{"compound": "amorphous gallium zinc oxide with an atomic Ga:Zn ratio of 5:1", "system": "O atom (of a hydroxyl; neighbours Ga at 1.93 Å (which has 4 O), Zn at 2.18 Å (3 O), Ga at 2.23 Å (5 O); H at 1.008 Å; 1.01 Å from the defect) at interstitial H (charge -1; as a hydroxyl; nearest metals Ga at 2.4 Å, Ga at 2.6 Å, Zn at 2.6 Å, Ga at 2.7 Å and Zn at 2.9 Å)", "method": "LAK ΔSCF on r²SCAN geometries", "remark": "a learned potential made the glass; metals trap two of the electrons; includes a lasting rearrangement of the glass; without the cell's charged background, about 0.2 eV higher per unit of positive charge", "core-level O 1s binding-energy shift (relative to its element's mean in the defect-free film) [eV]": 1.54}
{"compound": "amorphous indium gallium oxide with an atomic In:Ga ratio of 2:1", "system": "O atom (neighbours Ga at 1.85 Å (which has 4 O), In at 2.08 Å (4 O), In at 2.16 Å (6 O)), non-defective cell, melt-quench realization 6", "method": "r²SCAN ΔSCF", "remark": "not checked against measurements; a learned potential made the glass", "core-level O 1s binding-energy shift (relative to its element's mean in the defect-free film) [eV]": 0.21}
{"compound": "amorphous In-Ga-Zn oxide (In:Ga:Zn = 1:1:2)", "system": "O atom (neighbours Zn at 2.00 Å (which has 4 O), Zn at 2.02 Å (4 O), Zn at 2.03 Å (4 O), In at 2.17 Å (6 O); 3.62 Å from the defect) at an O vacancy with one H 3.4 Å away (charge -1; as H on metal; the missing O was bonded to 1 Ga and 3 Zn; the metals nearest to the vacant site are Zn at 1.5 Å, Ga at 1.6 Å, Zn at 2.8 Å, Zn at 3.3 Å and Zn at 3.4 Å)", "method": "HSE06 ΔSCF on r²SCAN geometries", "remark": "not checked against measurements; a learned potential made the glass; metals trap two of the electrons, and in HSE06 such forms are almost never as stable as charge +1; without the cell's charged background, about 0.2 eV higher per unit of positive charge", "core-level O 1s binding-energy shift (relative to its element's mean in the defect-free film) [eV]": -0.45}
{"compound": "amorphous HfO2 on amorphous InGaZn4O7", "system": "O atom (bonded to 1 Ga at 1.85 Å, 1 Zn at 2.02 Å and 2 In at 2.25 to 2.27 Å; 2.3 Å from the defect's centre; 3.2 Å into the amorphous InGaZn4O7 from the interface) at a Zn vacancy with added H (charge -1; 1.4 Å into the amorphous InGaZn4O7 from the interface) in a stack", "method": "HSE06 ΔSCF", "remark": "atoms' shifts narrowly missed their lab check; one small model of the interface; includes a wider rearrangement of the stack; the passivant doesn't stay bonded at the defect", "core-level O 1s binding-energy shift (relative to the same atom without the defect) [eV]": 0.06}
{"compound": "Cu2O", "space_group": "Pn-3m, No. 224", "system": "sodium substitutional on copper next to a zinc substitutional on copper (Na_Cu–Zn_Cu), charge -1, atom: O with 3 Cu at 1.84 to 1.91 Å, 1 Zn at 2.05 Å and 1 Na at 2.48 Å, 2.1 Å from the defect", "method": "r²SCAN ΔSCF", "remark": "such values missed their lab check; less sure, as charge may have moved towards the hole", "core-level O 1s binding-energy shift (relative to the perfect crystal) [eV]": -1.03, "final-state (screening) part of the O 1s shift (relative to the perfect crystal) [eV]": -0.25}
{"compound": "hydroxylated β-Ga2O3(010) surface with 5.8 terminal and 5.8 bridging OH groups per nm²", "system": "O atom (bonded to H and C, and to Ga of the surface; donating 2 H bonds to O) of intact adsorbed MeOH, adsorbate coverage of 0.73 per nm²", "method": "r²SCAN ΔSCF on r²SCAN+rVV10 geometries", "remark": "not checked against measurements", "core-level O 1s binding-energy shift (relative to O bonded to H and C in gaseous MeOH) [eV]": -0.41, "initial-state part of the O 1s shift (relative to O bonded to H and C in gaseous MeOH) [eV]": 1.54, "final-state (screening) part of the O 1s shift (relative to O bonded to H and C in gaseous MeOH) [eV]": -1.95}
{"compound": "amorphous In-Ga-Zn oxide (In:Ga:Zn = 1:3:6)", "system": "O atom (of a hydroxyl; neighbours Zn at 1.96 Å (which has 4 O), Zn at 2.01 Å (4 O); H at 0.969 Å; 0.97 Å from the defect) at interstitial H (charge -1; as a hydroxyl; nearest metals Ga at 2.3 Å, Zn at 2.3 Å, Zn at 2.6 Å, Zn at 2.7 Å and Zn at 2.8 Å)", "method": "LAK ΔSCF on r²SCAN geometries", "remark": "a learned potential made the glass; metals trap two of the electrons, and in HSE06 such forms are almost never as stable as charge +1; without the cell's charged background, about 0.2 eV higher per unit of positive charge", "core-level O 1s binding-energy shift (relative to its element's mean in the defect-free film) [eV]": 0.26}
{"compound": "4H-SiC", "space_group": "P63mc, No. 186", "system": "beryllium substitutional on silicon next to an oxygen interstitial defect (Be_Si–O_i), 4H polytype, charge 0, on the Si site with 4 C at 1.89 to 1.90 Å, atom: O with 1 Be at 1.50 Å and 2 C at 1.58 Å, part of the defect", "method": "HSE06 ΔSCF on r²SCAN geometries", "remark": "such values missed their lab check", "core-level O 1s binding-energy shift (relative to O on C's site at charge +2) [eV]": -1.62}
{"compound": "β-Si3N4(0001) slab terminated by 6.0 NH2 and 6.0 NH per square nanometer of surface", "system": "O atom (in a molecule with no bond to the surface; bonded to C and Si; one of 3 alike) of intact adsorbed (3-aminopropyl)triethoxysilane, adsorbate coverage of 0.67 per nm²", "method": "HSE06 ΔSCF on r²SCAN+rVV10 geometries", "remark": "not checked against measurements", "core-level O 1s binding-energy shift (relative to O bonded to C and Si in gaseous APTES) [eV]": -0.62}
{"compound": "bare In0.5Ga0.5As (110) substrate", "system": "O atom (bonded to C, and to Ga of the surface) of intact adsorbed acetic acid, adsorbate coverage of 0.69 per nm²", "method": "HSE06 ΔSCF on r²SCAN+rVV10 geometries", "remark": "not checked against measurements; the alloy is an ordered stand-in; less sure, as electrons probably drifted into a level that the hole pulls down", "core-level O 1s binding-energy shift (relative to O bonded to C in gaseous AcOH) [eV]": -0.51}
{"compound": "SiO2 on Si0.75Ge0.25(001) pseudomorphic to Si", "system": "O atom (bonded to 2 Si at 1.57 to 1.75 Å with an angle of 136°; 2.3 Å from the defect's centre; 3.1 Å into the amorphous SiO2 from the interface) at interstitial H (charge -1; 4.5 Å into the amorphous SiO2 from the interface) in a stack", "method": "HSE06 ΔSCF", "remark": "atoms' shifts narrowly missed their lab check; one small model of the interface; the alloy is an ordered stand-in", "core-level O 1s binding-energy shift (relative to the mean line inside the amorphous SiO2 without the defect) [eV]": -2.71}
{"compound": "SiO2 on the basal planes of 4H-SiC", "system": "O atom (bonded to 2 Si at 1.60 to 1.76 Å with an angle of 116°; 2.9 Å from the defect's centre; 0.4 Å into the amorphous SiO2 from the interface at the C face (000-1) of 4H-SiC) at a Si vacancy (charge -1; spin moment 1 μB; 1.4 Å into the 4H-SiC from the interface at the C face (000-1) of 4H-SiC) in a stack", "method": "HSE06 ΔSCF", "remark": "atoms' shifts narrowly missed their lab check; one small model of the interface; the mean of any spin-split line; atoms move off their sites", "core-level O 1s binding-energy shift (relative to the mean line inside the amorphous SiO2 without the defect) [eV]": -2.28}
{"compound": "amorphous indium zinc oxide with an atomic In:Zn ratio of 1:5", "system": "O atom (neighbours Zn at 1.99 Å (which has 4 O), Zn at 2.02 Å (4 O), Zn at 2.05 Å (4 O), Zn at 2.20 Å (4 O)), non-defective cell, melt-quench realization 5", "method": "LAK ΔSCF on r²SCAN geometries", "remark": "not checked against measurements; a learned potential made the glass", "core-level O 1s binding-energy shift (relative to its element's mean in the defect-free film) [eV]": -0.12}
{"compound": "bilayer of a-Al2O3 on top of a-InGaZn4O7", "system": "O atom (bonded to 1 Al at 1.77 Å and 2 Zn at 1.88 to 2.02 Å; 2.8 Å from the defect's centre; 0.4 Å into the amorphous Al2O3 from the interface) at an O vacancy (charge 0; 0.1 Å into the amorphous Al2O3 from the interface) in a stack", "method": "HSE06 ΔSCF", "remark": "atoms' shifts narrowly missed their lab check; one small model of the interface; includes a wider rearrangement of the stack", "core-level O 1s binding-energy shift (relative to the mean line inside the amorphous Al2O3 without the defect) [eV]": -1.12}
{"compound": "ZrSiO4", "space_group": "I41/amd", "system": "F on O's site next to Y on Zr's site, charge 0, atom: O with 1 Si at 1.61 Å, 1 Zr at 2.20 Å and 1 Y at 2.22 Å, 2.2 Å from the defect", "method": "PBEsol ΔSCF on r²SCAN geometries", "remark": "such values missed their lab check", "core-level O 1s binding-energy shift (relative to the perfect crystal) [eV]": -0.31}
{"compound": "bilayer of a-Al2O3 on top of a-SiO2", "system": "O atom (bonded to 2 Si at 1.60 to 1.62 Å with an angle of 125°; 4.2 Å from the defect's centre; 2.8 Å into the amorphous SiO2 from the interface) at an O vacancy (charge 0; 2.9 Å into the amorphous SiO2 from the interface) in a stack", "method": "PBEsol ΔSCF on HSE06 geometries", "remark": "atoms' shifts narrowly missed their lab check; one small model of the interface; includes this model's interface dipole", "core-level O 1s binding-energy shift (relative to the mean line inside the amorphous Al2O3 without the defect) [eV]": 0.56, "initial-state part of the O 1s shift (relative to the mean line inside the amorphous Al2O3 without the defect) [eV]": 0.01, "final-state (screening) part of the O 1s shift (relative to the mean line inside the amorphous Al2O3 without the defect) [eV]": 0.55}
{"compound": "TiN(111), with a full layer of NH in the places of the next N", "system": "O atom (in CO2; bonded to C; accepting 2 H bonds from N) of reacted CO2 (turned into CHNO2 (with NH from the slab, on Ti)), coverage 1.08 per nm²", "method": "r²SCAN ΔSCF on r²SCAN+rVV10 geometries", "remark": "not checked against measurements; an idealized termination; other products may be lower", "core-level O 1s binding-energy shift (relative to O bonded to C in gaseous CO2, after adding the adsorbate-free surface's work function) [eV]": -8.06, "initial-state part of the O 1s shift (relative to O bonded to C in gaseous CO2, after adding the adsorbate-free surface's work function) [eV]": -4.76, "final-state (screening) part of the O 1s shift (relative to O bonded to C in gaseous CO2, after adding the adsorbate-free surface's work function) [eV]": -3.30}
{"compound": "bilayer of a-Hf0.5Zr0.5O2 on top of a-SiO2", "system": "O atom (bonded to 2 Zr at 2.05 to 2.15 Å and 1 Hf at 2.21 Å; 1.5 Å from the defect's centre; 3.2 Å into the amorphous Hf0.5Zr0.5O2 from the interface) at an O vacancy (charge +2; 2.7 Å into the amorphous Hf0.5Zr0.5O2 from the interface) in a stack", "method": "r²SCAN ΔSCF on HSE06 geometries", "remark": "atoms' shifts narrowly missed their lab check; one small model of the interface; includes a wider rearrangement of the stack; atoms move off their sites", "core-level O 1s binding-energy shift (relative to the mean line inside the amorphous Hf0.5Zr0.5O2 without the defect) [eV]": 0.46}
{"compound": "bare diamond(100), with symmetric dimers (2×1)", "system": "O atom (in C5H7O2; bonded to C, and to C of the surface) of reacted acetylacetone (enol) (split into C5H7O2 (on C) and H (on C)), coverage 0.99 per nm²", "method": "PBEsol ΔSCF on r²SCAN+rVV10 geometries", "remark": "not checked against measurements; other products may be lower", "core-level O 1s binding-energy shift (relative to O bonded to C in gaseous Hacac) [eV]": 0.68}
{"compound": "bare θ-TaN(0001), ending in Ta", "system": "O atom (in C2H5O; bonded to C, and to 3 Ta of the surface) of reacted EtOH (split into C2H5O (on Ta) and H (on Ta)), adsorbate coverage of 1.12 per nm²", "method": "r²SCAN ΔSCF on r²SCAN+rVV10 geometries", "remark": "not checked against measurements; the surface is metastable, as it has a lower form; other products may be lower", "core-level O 1s binding-energy shift (relative to O bonded to H and C in gaseous EtOH, after adding the adsorbate-free surface's work function) [eV]": -1.14, "initial-state part of the O 1s shift (relative to O bonded to H and C in gaseous EtOH, after adding the adsorbate-free surface's work function) [eV]": 3.04, "final-state (screening) part of the O 1s shift (relative to O bonded to H and C in gaseous EtOH, after adding the adsorbate-free surface's work function) [eV]": -4.18}
{"compound": "SiO2 on Si(001)", "system": "O atom (bonded to 2 Si at 1.59 to 1.66 Å with an angle of 152°; 3.5 Å from the defect's centre; 0.7 Å into the Si from the interface) at P on Si's site with added H (charge +2; 2.7 Å into the Si from the interface) in a stack", "method": "PBEsol ΔSCF on HSE06 geometries", "remark": "atoms' shifts narrowly missed their lab check; one small model of the interface; includes this model's interface dipole", "core-level O 1s binding-energy shift (relative to the mean line inside the amorphous SiO2 without the defect) [eV]": -0.16, "initial-state part of the O 1s shift (relative to the mean line inside the amorphous SiO2 without the defect) [eV]": 1.27, "final-state (screening) part of the O 1s shift (relative to the mean line inside the amorphous SiO2 without the defect) [eV]": -1.43}
{"compound": "In-Ga-Zn oxide (amorphous, 3:2:1 metal atomic ratio)", "system": "O atom (neighbours Ga at 1.88 Å (which has 5 O), In at 2.08 Å (5 O), In at 2.10 Å (6 O)), non-defective cell, melt-quench realization 8", "method": "r²SCAN ΔSCF", "remark": "not checked against measurements; a learned potential made the glass", "core-level O 1s binding-energy shift (relative to its element's mean in the defect-free film) [eV]": -0.46}
{"compound": "HfO2 on Si(001) with an interfacial SiO2 layer", "system": "O atom (bonded to 2 Si at 1.60 Å with an angle of 152°; 2.6 Å from the defect's centre; 2.9 Å into the amorphous SiO2 from the SiO2/HfO2 interface nearest the channel's upper face) at interstitial O (charge 0; 1.1 Å into the amorphous SiO2 from the Si/SiO2 interface at the channel's upper face) in a stack", "method": "HSE06 ΔSCF", "remark": "atoms' shifts narrowly missed their lab check; one small model of the interface; atoms move off their sites", "core-level O 1s binding-energy shift (relative to the same atom without the defect) [eV]": -0.01}
{"compound": "monoclinic HfO2(001) slab supported on non-crystalline SiO2", "system": "O atom (bonded to 1 Si at 1.59 Å and 1 Hf at 1.98 Å with an angle of 144°; 4.5 Å from the defect's centre; 1.3 Å into the amorphous SiO2 from the interface) at an O vacancy (charge 0; 0.6 Å into the amorphous SiO2 from the interface) in a stack", "method": "HSE06 ΔSCF", "remark": "atoms' shifts narrowly missed their lab check; one small model of the interface", "core-level O 1s binding-energy shift (relative to the same atom without the defect) [eV]": -0.06}
{"compound": "Al2O3 layer on the (0001) surface of GaN", "system": "O atom (bonded to 3 Al at 1.79 to 1.84 Å; 5.2 Å from the defect's centre; 3.1 Å into the amorphous Al2O3 from the interface at the Ga face (0001) of GaN) at an O vacancy (charge +2; 1.1 Å into the amorphous Al2O3 from the interface at the Ga face (0001) of GaN) in a stack", "method": "r²SCAN ΔSCF on HSE06 geometries", "remark": "atoms' shifts narrowly missed their lab check; one small model of the interface; the glass has partly ordered; includes a wider rearrangement of the stack", "core-level O 1s binding-energy shift (relative to the mean line inside the amorphous Al2O3 without the defect) [eV]": 0.57}
{"compound": "amorphous In-Ga-Zn oxide (In:Ga:Zn = 2:1:3)", "system": "O atom (of a hydroxyl; neighbours Zn at 1.98 Å (which has 4 O), In at 2.17 Å (6 O), Zn at 2.19 Å (5 O); H at 1.013 Å; 1.01 Å from the defect) at interstitial H (charge +1; as a hydroxyl; nearest metals Zn at 2.4 Å, Zn at 2.5 Å, In at 2.5 Å, Ga at 2.7 Å and In at 2.7 Å)", "method": "r²SCAN ΔSCF", "remark": "a learned potential made the glass; includes a lasting rearrangement of the glass; without the cell's charged background, about 0.2 eV higher per unit of positive charge", "core-level O 1s binding-energy shift (relative to its element's mean in the defect-free film) [eV]": 0.75}
{"compound": "alpha-quartz SiO2", "space_group": "P3221, No. 154", "system": "magnesium substitutional on silicon next to a sodium interstitial defect (Mg_Si–Na_i), charge -1, atom: O with 1 Si at 1.56 Å, 1 Mg at 1.93 Å and 1 Na at 2.14 Å, 1.9 Å from the defect", "method": "r²SCAN ΔSCF", "remark": "such values missed their lab check", "core-level O 1s binding-energy shift (relative to the perfect crystal) [eV]": -3.08, "initial-state part of the O 1s shift (relative to the perfect crystal) [eV]": -2.90, "final-state (screening) part of the O 1s shift (relative to the perfect crystal) [eV]": -0.18}
{"compound": "In-Ga-Zn oxide (amorphous, 5:1:6 metal atomic ratio)", "system": "O atom (of a hydroxyl; neighbours Zn at 1.96 Å (which has 4 O), Ga at 2.15 Å (5 O), In at 2.31 Å (5 O); H at 0.991 Å; 0.99 Å from the defect) at interstitial H (charge -1; as a hydroxyl; nearest metals Ga at 2.4 Å, In at 2.5 Å, Ga at 2.5 Å, Zn at 2.6 Å and Zn at 2.6 Å)", "method": "LAK ΔSCF on r²SCAN geometries", "remark": "a learned potential made the glass; it may ionize in a larger cell; metals trap two of the electrons, and in HSE06 such forms are almost never as stable as charge +1; includes a lasting rearrangement of the glass; without the cell's charged background, about 0.2 eV higher per unit of positive charge", "core-level O 1s binding-energy shift (relative to its element's mean in the defect-free film) [eV]": 1.36}
{"compound": "In-Ga-Zn oxide (amorphous, 2:1:2 metal atomic ratio)", "system": "O atom (neighbours Ga at 1.85 Å (which has 4 O), Zn at 2.04 Å (3 O), In at 2.18 Å (5 O), Zn at 2.43 Å (5 O); 3.59 Å from the defect) at an O vacancy with one H 3.5 Å away (charge -1; as H on metal; the missing O was bonded to 2 In and 1 Zn; the metals nearest to the vacant site are In at 1.6 Å, Zn at 1.7 Å, Zn at 1.8 Å, In at 3.6 Å and Zn at 4.0 Å)", "method": "LAK ΔSCF on r²SCAN geometries", "remark": "not checked against measurements; a learned potential made the glass; metals trap two of the electrons, and in HSE06 such forms are almost never as stable as charge +1; without the cell's charged background, about 0.2 eV higher per unit of positive charge", "core-level O 1s binding-energy shift (relative to its element's mean in the defect-free film) [eV]": -0.04}
{"compound": "bilayer of a-HfO2 on top of a-InGa3Zn2O8", "system": "O atom (bonded to 3 Hf at 2.10 to 2.12 Å; 1.7 Å into the amorphous HfO2 from the interface) in a stack", "method": "HSE06 ΔSCF", "remark": "atoms' shifts narrowly missed their lab check; one small model of the interface", "core-level O 1s binding-energy shift (relative to the mean line inside the amorphous HfO2) [eV]": 0.39}
{"compound": "bare GaAs (110) substrate", "system": "O atom (bonded to C, and to Ga of the surface) of intact adsorbed HCOOH, adsorbate coverage of 0.74 per nm²", "method": "HSE06 ΔSCF on r²SCAN+rVV10 geometries", "remark": "not checked against measurements; less sure, as electrons probably drifted into a level that the hole pulls down", "core-level O 1s binding-energy shift (relative to O bonded to C in gaseous HCOOH) [eV]": -0.91}
{"compound": "rock-salt MgO", "system": "boron substitutional on magnesium next to a gallium substitutional on magnesium (B_Mg–Ga_Mg), charge 0, atom: O with 1 B at 1.38 Å and 3 Mg at 2.02 to 2.25 Å, 1.4 Å from the defect", "method": "HSE06 ΔSCF on r²SCAN geometries", "remark": "such values missed their lab check", "core-level O 1s binding-energy shift (relative to the perfect crystal) [eV]": 1.02}